Computed values

r2SCAN predicts that a Ga atom (bonded to 4 O; 3.05 Å from the defect) at an O vacancy (charge +2; the missing O was bonded to 2 Ga and 1 Zn; nearest metals Zn at 2.6 Å, Zn at 3.0 Å, Ga at 3.1 Å, Ga at 3.2 Å and Ga at 3.6 Å) in amorphous Ga-Zn oxide (Ga:Zn = 2:1) (remark: such values missed their lab check; a learned potential made the glass) has a C_Q (e²qQ/h) of ⁷¹Ga of 32.7 MHz and a quadrupolar asymmetry of 0.25.
r2SCAN gives the B–C complex (B_Si–C_Si) in 3C-SiC (3C polytype, charge 0, Cs symmetry, atom: the defect's B, with 3 C as neighbours) a highest local vibrational mode (LVM) frequency with only this atom allowed to move of 741 1/cm, a second-highest vibrational wavenumber from the single-atom partial Hessian (all other atoms frozen) of 735 1/cm and an Einstein-oscillator wavenumber ν̃_E for one atom vibrating along its axis of smallest force constant in an otherwise rigid lattice of 531 1/cm.
r2SCAN+rVV10//rev-vdW-DF2 predicts that Si2Cl6 on Si-terminated IrSi(011) (cell axes b < a < c) pre-covered with 19.1 Ir/nm² (cell cross-section 1.57 nm^2) (remark: the same calculation in rev-vdW-DF2 missed its lab check on clean surfaces; the surface itself rearranges) has an adsorption energy, with more negative values meaning stronger binding of -1.13 eV.
r2SCAN gives Os diffusion via vacancies in TaSi2 (P6222, No. 180) (Ta-site substitutional–vacancy pair, vacancy also on the Ta site) (remark: this method missed its lab check; an upper bound) an activation energy for diffusion with a frozen-in vacancy concentration of 5.61 eV.
r2SCAN molecular dynamics predicts that the In recoil in ordered In0.5Ga0.5As (CuAu-ordered zinc blende, PKA bonded to 4 As, 144-atom supercell, 0 K, recoil along [0.59 -0.24 1], 47° from the nearest bond direction, impact parameter 1.1 Å to the As atom 4.7 Å ahead) (remark: not checked against measurements) has a threshold displacement energy for any permanent damage of 12.5 eV and a displacement threshold energy E_d for creating a Frenkel pair of any atom of 12.5 eV.
BEEF-vdW on rev-vdW-DF2 geometries gives an ordered monolayer of the phosphonic acid C11H25O4P (R-PO(OH)2 → RPO3H* + ½ H2, R = 11-hydroxyundecyl) on (111) face of bare rhodium (remark: not checked against measurements; a small difference, which magnifies errors) a differential reaction energy per molecule from 3.22 to 4.02 molecules/nm² (negative = favorable) of -1.2 eV and a differential reaction energy per molecule from 4.02 to 4.60 molecules/nm² (negative = favorable) of -2.0 eV.
BEEF-vdW on rescaled rev-vdW-DF2 geometries predicts that H out-diffusion at the Si/Ti-terminated TiSi(210) surface (axes b < c < a, the most weakly bound atom of an adsorbed layer of 10.3 H atoms/nm² (10 per cell), with the others left on the surface, from its most stable site 2.15 to 4.3 Å deep to that up to 2.15 Å deep) (remark: not checked against measurements; the saddle leads to a state with another adatom moved) has an E_a (overall, without ZPE) of 0.74 eV.
ωB97M-V/C-PCM//B3LYP-D4 predicts that the aqueous cleavage of the Si-N bond of Si(OSi(OH)3)(OH)2-NHSiH3 (a cluster model of nitride with silica on it) by F⁻ with NH4⁺ (3 additional explicit water molecules, 1 M preassociated etchant, associative pathway) (remark: this method missed its lab check) has a ΔG(separated reactants → product complex) at 25 °C of -15.6 kJ mol⁻¹.